Simulation summary

We ran HSE06 on a Si vacancy near the interface of SiO2 on 4H-SiC(11-20) (0.7 Å into the 4H-SiC from interface 2, at a site bonded to 3 C + 1 O) (remark: one site in one model; the defect moves or rebonds away from this site; this method missed its lab check) and found that its C-13 Fermi contact hyperfine constant A_iso of the most spin-polarized atom, charge state +1 is 223.2 MHz.